Relaxed structures from a DFT study of interstitial H near the interface of h-BN on monolayer WSe2

They can include metastable forms and reference structures, such as a clean host or a free molecule. Learned potentials proposed many of the starting structures, and made any amorphous part.

A periodic cell (B168HN168Se64W32, charge -1), relaxed in HSE06+D3(BJ):
433
Lattice="13.1978 11.4296 0 -13.1978 11.4296 0 0 0 16.7688" pbc="T T T"
Se -2.952 3.02 1.597
Se 0.343 3.02 1.598
Se -4.604 5.872 1.597
Se -1.3 5.874 1.597
Se 1.996 5.875 1.597
Se 5.299 5.876 1.596
Se -9.556 8.734 1.597
Se -6.252 8.734 1.595
Se -2.956 8.734 1.596
Se 0.349 8.735 1.595
Se 3.644 8.737 1.596
Se 6.946 8.737 1.592
Se -11.2 11.59 1.597
Se -7.904 11.588 1.597
Se -4.6 11.589 1.595
Se -1.304 11.589 1.595
Se 2.001 11.591 1.594
Se 5.296 11.589 1.586
Se 8.597 11.59 1.592
Se 11.892 11.589 1.598
Se 3.647 14.449 1.594
Se 6.942 14.448 1.594
Se -9.551 14.45 1.596
Se -6.256 14.45 1.596
Se -2.952 14.451 1.595
Se 0.344 14.45 1.596
Se -4.605 17.305 1.596
Se -1.301 17.306 1.596
Se 1.995 17.303 1.597
Se 5.299 17.303 1.596
Se -2.958 20.166 1.597
Se 0.346 20.165 1.596
W -1.304 2.065 3.246
W 1.996 2.067 3.243
W -2.952 4.924 3.246
W 0.347 4.924 3.248
W 3.647 4.925 3.245
W -7.903 7.781 3.242
W -4.603 7.778 3.244
W -1.303 7.782 3.241
W 1.997 7.781 3.244
W 5.296 7.783 3.241
W 8.593 7.781 3.244
W -9.553 10.638 3.247
W -6.252 10.638 3.244
W -2.953 10.638 3.245
W 0.348 10.639 3.243
W 3.649 10.641 3.244
W 6.944 10.641 3.241
W 10.242 10.639 3.247
W -7.902 13.494 3.244
W -4.603 13.497 3.241
W -1.304 13.495 3.243
W 1.996 13.497 3.24
W 5.296 13.492 3.241
W 8.594 13.496 3.241
W -6.253 16.354 3.247
W -2.953 16.354 3.244
W 0.345 16.353 3.246
W 3.646 16.352 3.244
W 6.945 16.351 3.246
W -1.305 19.212 3.242
W 1.995 19.209 3.245
W 0.346 22.068 3.246
Se -2.955 3.016 4.891
Se 0.347 3.017 4.894
Se -4.604 5.874 4.893
Se -1.303 5.881 4.893
Se 1.997 5.876 4.894
Se 5.296 5.883 4.892
Se -9.552 8.731 4.893
Se -6.253 8.731 4.89
Se -2.952 8.732 4.892
Se 0.348 8.733 4.89
Se 3.648 8.734 4.892
Se 6.945 8.735 4.89
Se -11.203 11.595 4.893
Se -7.902 11.589 4.893
Se -4.603 11.595 4.891
Se -1.303 11.59 4.891
Se 1.997 11.596 4.891
Se 5.296 11.59 4.893
Se 8.592 11.596 4.892
Se 11.892 11.59 4.894
Se -9.551 14.447 4.891
Se -6.252 14.447 4.892
Se -2.953 14.447 4.889
Se 0.347 14.446 4.892
Se 3.647 14.444 4.889
Se 6.945 14.444 4.892
Se -4.604 17.306 4.893
Se -1.305 17.31 4.892
Se 1.995 17.303 4.893
Se 5.295 17.308 4.892
Se -2.954 20.162 4.893
Se 0.345 20.161 4.891
B 0.257 1.498 8.274
N 1.671 1.77 8.266
B -2.101 2.314 8.287
N -0.686 2.586 8.278
B 2.143 3.131 8.28
N -3.043 3.404 8.303
N 3.556 3.404 8.302
B -0.214 3.946 8.278
N 1.2 4.22 8.269
B -2.571 4.763 8.293
B 4.028 4.764 8.293
N -1.156 5.035 8.286
N 5.442 5.035 8.287
B -4.928 5.579 8.271
B 1.672 5.58 8.27
N -3.513 5.852 8.277
N 3.086 5.852 8.278
B -7.285 6.395 8.272
B -0.685 6.396 8.271
B 5.913 6.397 8.274
N -5.871 6.669 8.267
N 0.728 6.669 8.267
N 7.326 6.669 8.269
B -3.042 7.212 8.27
B 3.557 7.213 8.273
N -8.227 7.485 8.264
N -1.628 7.485 8.262
N 4.971 7.485 8.266
B -5.4 8.029 8.283
B 1.2 8.03 8.282
B 7.797 8.031 8.289
N -3.986 8.301 8.275
N 2.613 8.301 8.275
N 9.211 8.301 8.277
B -7.756 8.846 8.279
B -1.156 8.846 8.276
B 5.443 8.848 8.287
N -6.342 9.118 8.301
N 0.257 9.119 8.298
N 6.855 9.119 8.308
B -10.113 9.662 8.278
B -3.513 9.661 8.276
B 3.087 9.662 8.281
B 9.682 9.663 8.284
N -8.698 9.935 8.27
N -2.099 9.935 8.266
N 4.499 9.935 8.275
N 11.098 9.935 8.271
B -5.87 10.478 8.292
B 0.73 10.479 8.289
B 7.326 10.48 8.308
N -11.055 10.75 8.288
N -4.456 10.749 8.286
N 2.143 10.75 8.285
N 8.742 10.75 8.295
B -8.227 11.295 8.271
B -1.627 11.295 8.267
B 4.973 11.296 8.286
B 11.569 11.296 8.275
N -6.812 11.567 8.279
N -0.213 11.567 8.274
N 6.385 11.567 8.284
N 12.985 11.567 8.28
B -10.584 12.111 8.274
B -3.985 12.111 8.27
B 2.615 12.111 8.275
B 9.211 12.111 8.283
N -9.17 12.384 8.27
N -2.572 12.384 8.265
N 4.027 12.384 8.274
N 10.626 12.384 8.273
B -6.342 12.928 8.271
B 0.258 12.928 8.268
B 6.855 12.926 8.287
N -4.928 13.2 8.263
N 1.671 13.201 8.261
N 8.27 13.2 8.273
B -8.7 13.745 8.284
B -2.1 13.745 8.28
B 4.499 13.744 8.291
N -7.285 14.016 8.276
N -0.687 14.016 8.272
N 5.912 14.016 8.283
B -4.456 14.562 8.277
B 2.143 14.561 8.278
B 8.741 14.56 8.285
N -3.043 14.834 8.299
N 3.556 14.834 8.302
B -6.813 15.377 8.277
B -0.214 15.377 8.275
B 6.384 15.375 8.283
N -5.399 15.65 8.268
N 7.799 15.649 8.271
N 1.2 15.65 8.266
B -2.571 16.194 8.29
B 4.028 16.193 8.293
N -1.157 16.465 8.284
N 5.442 16.465 8.287
B -4.928 17.011 8.27
B 1.671 17.01 8.269
N -3.513 17.282 8.276
N 3.086 17.282 8.277
B -0.687 17.826 8.271
N 0.727 18.099 8.267
B -3.044 18.644 8.271
B 3.556 18.642 8.271
N -1.629 18.916 8.263
B 1.198 19.46 8.283
N 2.613 19.731 8.276
B -1.158 20.277 8.279
N 0.257 20.549 8.301
B 0.728 21.908 8.293
N 0.251 1.506 11.608
B 1.663 1.779 11.608
N -2.105 2.323 11.605
B -0.695 2.594 11.607
N 2.136 3.139 11.608
B -3.05 3.411 11.596
B 3.55 3.413 11.607
N -0.221 3.956 11.606
B 1.193 4.228 11.607
N -2.576 4.774 11.601
N 4.022 4.772 11.608
B -1.164 5.044 11.604
B 5.436 5.047 11.605
N -4.933 5.592 11.597
N 1.664 5.588 11.605
B -3.52 5.861 11.6
B 3.08 5.863 11.604
N -7.29 6.407 11.6
N -0.693 6.405 11.604
N 5.908 6.404 11.603
B -5.876 6.677 11.601
B 0.722 6.678 11.602
B 7.323 6.678 11.595
N -3.049 7.223 11.603
N 3.55 7.221 11.6
B -8.233 7.493 11.604
B -1.635 7.494 11.603
B 4.967 7.501 11.608
N -5.405 8.04 11.605
N 1.191 8.037 11.596
N 7.797 8.031 11.584
B -3.992 8.31 11.604
B 2.607 8.311 11.591
B 9.208 8.308 11.589
N -7.762 8.855 11.606
N -1.165 8.854 11.601
N 5.436 8.853 11.617
B -6.348 9.127 11.605
B 0.25 9.126 11.595
B 6.857 9.133 11.612
N -10.119 9.67 11.607
N -3.521 9.671 11.605
N 3.073 9.668 11.578
N 9.684 9.665 11.585
B -8.705 9.942 11.607
B -2.107 9.942 11.602
B 11.091 9.94 11.597
B 4.493 9.952 11.607
N -5.877 10.488 11.607
N 0.718 10.486 11.591
N 7.334 10.472 11.641
B -11.062 10.758 11.607
B -4.463 10.759 11.605
B 2.136 10.758 11.582
B 8.727 10.752 11.613
N -8.234 11.304 11.608
N -1.637 11.303 11.601
N 4.946 11.299 11.632
N 11.564 11.302 11.606
B -6.82 11.576 11.606
B -0.221 11.574 11.595
B 12.975 11.574 11.607
N -10.59 12.12 11.608
N -3.992 12.12 11.605
N 2.601 12.118 11.576
N 9.208 12.119 11.62
B -9.177 12.393 11.608
B -2.578 12.391 11.603
B 4.025 12.381 11.606
B 10.613 12.39 11.611
N -6.349 12.936 11.605
N 0.249 12.935 11.592
N 6.857 12.953 11.633
B -4.934 13.208 11.605
B 1.666 13.205 11.589
B 8.255 13.21 11.611
N -8.705 13.753 11.608
N -2.106 13.751 11.603
N 4.494 13.752 11.616
B -7.291 14.026 11.606
B -0.691 14.023 11.6
B 5.917 14.02 11.609
N -4.462 14.567 11.604
N 2.137 14.567 11.599
N 8.738 14.574 11.583
B -3.048 14.84 11.603
B 3.556 14.834 11.606
N -6.819 15.385 11.605
N -0.219 15.383 11.602
N 6.38 15.391 11.582
B -5.405 15.657 11.604
B 1.197 15.654 11.603
B 7.793 15.658 11.588
N -2.575 16.199 11.603
N 4.023 16.201 11.602
B -1.161 16.471 11.603
B 5.438 16.473 11.594
N -4.932 17.015 11.6
N 1.667 17.016 11.607
B -3.518 17.289 11.6
B 3.082 17.287 11.605
N -0.689 17.832 11.604
B 0.725 18.104 11.606
N -3.045 18.646 11.595
N 3.551 18.65 11.604
B -1.633 18.92 11.6
N 1.196 19.465 11.607
B 2.609 19.738 11.606
N -1.16 20.281 11.6
B 0.252 20.554 11.605
N 0.723 21.915 11.607
B 6.378 11.575 11.939
H 6.37 11.581 13.303
B 6.383 11.59 14.655
N -1.152 1.252 15
B 1.672 1.793 14.969
B -0.684 2.611 14.987
N 0.731 2.882 14.961
B -3.042 3.424 15.009
B 3.557 3.425 14.989
N -1.625 3.7 15.004
B 1.201 4.242 14.984
N -3.984 4.515 15.001
N 2.615 4.513 14.992
B -1.157 5.059 14.993
B 5.441 5.059 14.995
N 0.258 5.33 14.998
B -3.514 5.873 14.987
B 3.085 5.875 14.989
N -2.1 6.148 14.975
N 4.497 6.143 14.984
B -5.871 6.689 14.993
B 0.729 6.691 14.991
B 7.325 6.693 15.006
N -4.456 6.965 14.984
N 2.142 6.963 14.99
B -8.228 7.508 14.972
B -1.627 7.507 14.968
B 4.97 7.507 14.992
N -6.813 7.78 14.984
N -0.214 7.779 14.982
N 6.382 7.773 15.015
B -3.984 8.324 14.975
B 2.616 8.325 14.989
B 9.207 8.333 14.98
N -9.169 8.598 14.957
N -2.57 8.597 14.955
N 4.025 8.591 14.987
B -6.341 9.139 14.988
B 0.26 9.141 14.989
B 6.846 9.146 14.997
N -4.927 9.413 14.988
N 1.671 9.413 14.994
N 8.27 9.414 14.989
B -8.698 9.957 14.979
B -2.098 9.957 14.978
B 4.509 9.955 14.986
B 11.097 9.96 15.001
N -7.283 10.229 14.987
N -0.685 10.23 14.987
N 5.907 10.212 14.976
B -11.055 10.775 14.987
B -4.456 10.774 14.984
B 2.15 10.777 14.987
B 8.737 10.785 14.994
N -9.64 11.046 14.992
N -3.042 11.046 14.991
N 3.556 11.047 14.989
N 10.162 11.047 15.032
B -6.813 11.59 14.979
B -0.212 11.592 14.981
B 12.984 11.592 14.992
N -11.997 11.863 14.974
N -5.399 11.862 14.968
N 1.198 11.864 14.976
N 7.817 11.868 14.954
B -9.169 12.406 14.986
B -2.57 12.407 14.985
B 4.036 12.414 14.994
B 10.628 12.408 15.018
N -7.755 12.679 14.979
N -1.157 12.681 14.98
N 5.429 12.695 14.967
B -4.928 13.223 14.965
B 1.671 13.226 14.982
B 8.27 13.214 14.976
N -10.112 13.493 14.979
N -3.514 13.495 14.978
N 3.079 13.5 15.013
N 9.69 13.497 15.017
B -7.283 14.039 14.975
B -0.685 14.042 14.976
B 5.907 14.034 14.985
N -5.869 14.31 14.956
N 0.726 14.315 14.964
N 7.328 14.313 14.958
B -3.043 14.857 14.987
B 3.555 14.858 15.015
N -8.226 15.126 14.991
N -1.63 15.13 14.987
N 4.967 15.135 15.026
B -5.4 15.672 14.984
B 1.198 15.674 14.988
B 7.796 15.665 14.988
N -3.986 15.945 14.99
N 2.61 15.949 15.004
B -1.16 16.492 14.985
B 5.44 16.489 15.007
N -6.342 16.758 15.005
N 0.255 16.764 14.996
N 6.856 16.762 15.006
B -3.517 17.309 14.983
B 3.083 17.307 14.991
N -2.102 17.579 14.97
N 4.496 17.581 14.983
B 0.726 18.124 14.99
N -4.457 18.395 14.989
N 2.141 18.398 14.984
B -1.632 18.942 14.97
N -0.216 19.212 14.983
B 2.614 19.756 14.976
N -2.57 20.028 14.966
B 0.257 20.572 14.993
N 1.672 20.845 14.99
N -0.683 21.66 15.002
